[r2SCAN] crystalline AlOs/amorphous Al₂O₃ gate stack, with 7 interfacial O atoms per nm² (remark: a learned potential made the glass; this method failed its lab check): effective work function (EWF) = 4.620 eV
[r2SCAN] crystalline CrNi/amorphous ZrO₂ gate stack (remark: a learned potential made the glass; this method failed its lab check): effective work function (EWF) = 4.162 eV
[r2SCAN] MgTl on amorphous ZrO2 (remark: a learned potential made the glass; this method failed a lab check: effective work function on HfO₂): effective work function (EWF) = 3.599 eV
[r2SCAN] Mg₃Ir/amorphous ZrO₂ gate stack (remark: a learned potential made the glass; this method failed a lab check: effective work function on HfO₂): effective work function (EWF) = 3.557 eV
[r2SCAN] crystalline AlNb/amorphous ZrO₂ gate stack, with 4.5 interfacial O atoms per nm² (remark: a learned potential made the glass; this method failed its lab check): effective work function (EWF) = 3.724 eV
[r2SCAN] Nb₃Zr/amorphous SiO₂ gate stack (remark: a learned potential made the glass): effective work function (EWF) = 3.661 eV, metal work function after separation from the dielectric = 3.545 eV, work per unit area to separate the interface without relaxation = 2.402 J m-2
[r2SCAN] Pb₃Bi/amorphous ZrO₂ gate stack (remark: a learned potential made the glass; this method failed a lab check: effective work function on HfO₂): effective work function (EWF) = 4.177 eV
[r2SCAN] W₃Lu/amorphous ZrO₂ gate stack (remark: a learned potential made the glass; this method failed a lab check: effective work function on HfO₂): effective work function (EWF) = 3.589 eV
[r2SCAN] RuW/amorphous HfO₂ gate stack (remark: a learned potential made the glass; this method failed a lab check: effective work function on HfO₂): effective work function (EWF) = 4.092 eV
[r2SCAN] crystalline Ti on amorphous HfO2 (remark: a learned potential made the glass; this method failed its lab check): effective work function (EWF) = 3.618 eV
[r2SCAN] Ti on amorphous SiO2 (remark: a learned potential made the glass): effective work function (EWF) = 3.737 eV, metal work function after separation from the dielectric = 3.540 eV, work per unit area to separate the interface without relaxation = 3.264 J m-2
[r2SCAN] crystalline Ta₃TiN₄/amorphous HfO₂ gate stack (remark: a learned potential made the glass; this method failed its lab check): effective work function (EWF) = 5.234 eV
[r2SCAN] crystalline AlRu/amorphous ZrO₂ gate stack, with 7 interfacial O atoms per nm² (remark: a learned potential made the glass; this method failed its lab check): effective work function (EWF) = 4.276 eV
[r2SCAN] Ti₃Ta/amorphous Al₂O₃ gate stack (remark: a learned potential made the glass; this method failed a lab check: effective work function on HfO₂): effective work function (EWF) = 3.716 eV
[r2SCAN] Sb₃Pt/amorphous HfO₂ gate stack (remark: a learned potential made the glass; this method failed a lab check: effective work function on HfO₂): effective work function (EWF) = 4.801 eV
[r2SCAN] crystalline HfTaC2 on amorphous ZrO2 with 4.5 O/nm² between them (remark: a learned potential made the glass; this method failed its lab check): effective work function (EWF) = 3.453 eV
[r2SCAN] crystalline V/amorphous ZrO₂ gate stack, with 7 interfacial O atoms per nm² (remark: a learned potential made the glass; this method failed its lab check): effective work function (EWF) = 3.606 eV
[r2SCAN] crystalline Ta₃Zr/amorphous ZrO₂ gate stack, with 4.5 interfacial O atoms per nm² (remark: a learned potential made the glass; this method failed its lab check): effective work function (EWF) = 3.771 eV
[r2SCAN] largely disordered Ir₃La/amorphous ZrO₂ gate stack (remark: a learned potential made the glass; this method failed its lab check): effective work function (EWF) = 4.098 eV
[r2SCAN] W₃Hf/amorphous HfSiO₄ gate stack (remark: a learned potential made the glass; this method failed a lab check: effective work function on HfO₂): effective work function (EWF) = 3.970 eV
[r2SCAN] Sc₃Ti/amorphous Al₂O₃ gate stack (remark: a learned potential made the glass; this method failed a lab check: effective work function on HfO₂): effective work function (EWF) = 3.435 eV
[r2SCAN] Pb/amorphous ZrO₂ gate stack (remark: a learned potential made the glass; this method failed a lab check: effective work function on HfO₂): effective work function (EWF) = 4.128 eV
[r2SCAN] largely disordered CaMg/amorphous HfO₂ gate stack (remark: a learned potential made the glass; this method failed its lab check): effective work function (EWF) = 3.232 eV
[r2SCAN] largely disordered LuZr on amorphous HfSiO4 with 2 O/nm² between them (remark: a learned potential made the glass; this method failed its lab check): effective work function (EWF) = 3.590 eV